TlBa6I5 (space group C2/m) | r²SCAN+rVV10 | formation energy from the elements -1.46 eV/atom
Zn6Ga12Al (space group R-3) | r2SCAN | formation energy from the elements 0.08 eV/atom